Simulation summary

With r²SCAN+rVV10, we obtain for the band of the antisymmetric Mo-Cl stretch of Cl bonded to Mo (one mode per cell) at the reacting site before the step O-MoCl4* + N2H4 → O-MoCl3(NHNH2)* + HCl (earlier: MoCl5 binds at O-H and loses Cl as HCl) on α-cristobalite SiO2(101) slab bearing 4.9 single silanols (≡Si-OH) per square nanometer of surface (1.6 nm² cell) a mean internuclear distance r of the bonds taking part in the stretch of 2.246 Å and a Cartesian harmonic force constant k coupling the two atoms along their bond of 14.7 eV/Å².